DFT results

We ran PBEsol on MgNa4Se8Si2Zn (space group #38) and found that its energy of mixing from MgNa2SiSe4 and ZnNa2SiSe4 in the I-42m structure is 2.226 meV/atom.